orthorhombic GeNiPtSi (Pmn2_1) / SevenNet-0 (machine-learned potential) / lowest optical phonon at the zone centre (negative if imaginary): 52.19 cm⁻¹
FeCoTe2 (P-4m2) / rev-vdW-DF2 / lowest optical phonon at the zone centre (negative if imaginary): 90.48 cm⁻¹
YPb2VO6 (Amm2) / PBEsol / lowest optical phonon at the zone centre (negative if imaginary): 47.62 cm⁻¹
monoclinic Sb4Se3Te3 (Pm) / PET-OMAD-S+D3(BJ) (machine-learned potential) / lowest optical phonon at the zone centre (negative if imaginary): 21.43 cm⁻¹
tetragonal AgCuTi2 (P4mm) / PBEsol / lowest optical phonon at the zone centre (negative if imaginary): 153.2 cm⁻¹
tetragonal CuFe (P4/mmm) / MACE-MPA-0 (machine-learned potential) / lowest optical phonon at the zone centre (negative if imaginary): 163.8 cm⁻¹
orthorhombic CoFeNi (Imm2) / PET-OMat-S (machine-learned potential) / lowest optical phonon at the zone centre (negative if imaginary): 175.2 cm⁻¹
RhCoAl2 (P4/mmm) / SevenNet-l3i5 (machine-learned potential) / lowest optical phonon at the zone centre (negative if imaginary): 131.9 cm⁻¹
K5Cl3Br2 (Immm) / PET-OMat-S (machine-learned potential) / lowest optical phonon at the zone centre (negative if imaginary): 46.44 cm⁻¹
BiSbSeTe2 (R3m) / PBE+D3(BJ) / lowest optical phonon at the zone centre (negative if imaginary): 44.90 cm⁻¹
RhCo (P-6m2) / SevenNet-l3i5 (machine-learned potential) / lowest optical phonon at the zone centre (negative if imaginary): 138.3 cm⁻¹
trigonal AsIIr (P3m1) / optB88-vdW / lowest optical phonon at the zone centre (negative if imaginary): 90.77 cm⁻¹
tetragonal Ga2LiSc2 (P4/mbm) / PBE / lowest optical phonon at the zone centre (negative if imaginary): 80.15 cm⁻¹
Al2NP (P3m1) / PET-OMAD-S (machine-learned potential) / lowest optical phonon at the zone centre (negative if imaginary): 141.2 cm⁻¹
orthorhombic Al3In2P5 (Imm2) / PET-OMat-S (machine-learned potential) / lowest optical phonon at the zone centre (negative if imaginary): 61.74 cm⁻¹
monoclinic CdHgS4Zn2 (Cm) / PET-MAD-S 1.6 (machine-learned potential) / lowest optical phonon at the zone centre (negative if imaginary): 28.01 cm⁻¹